Calculated properties

According to transition-state theory on optB88-vdW//r2SCAN+rVV10 (no better than guessing on published processes), the initial uptake of MoOCl4 after the inhibitor pyridine (100 Pa; a full layer wherever it stays) on pristine TiN(100) against an amorphous SiO2 surface carrying 4.1 OH groups per nm² (precursor pressure of 10 Pa) (remark: r2SCAN+rVV10 missed its lab check on sticking probabilities; first steps on ideal surfaces, not a film's selectivity; one patch of a glass that a learned potential made; the slab has a lower form; this approach missed its lab check on selectivity; uptake on TiN(100) may be too high) has a log10 of the uptake rate on TiN(100) over that on SiO2 at 250 °C of 1.1 and a log10 of the uptake rate on TiN(100) over that on SiO2 at 400 °C of 1.9.